Benchmark for hexagonal PuH3 (P63/mmc)

Density: calculated: r²SCAN 10 g/cm³ | expt.: 9.61 g/cm³ (PuH3 type, hexagonal, X-ray)